First-principles data

With rSCAN, we obtain for KMg2GaO4 [I-42m] (remark: doubtful: it includes the strain energy of another functional's geometry) a formation energy of -2.37 eV/atom.